Ti solutes at the symmetric Σ7 (21-30)[0001] tilt boundary in hcp Ru, solute in place of Ru, solute density per area 3.28 nm⁻²
functional: r2SCAN
shortest Ti–Ru interatomic distance: 2.69 Å
Bader charge qB of the Ti impurity: 1.49 e
segregation-induced normal expansion of the grain boundary, relative to the undecorated boundary: 0.06 Å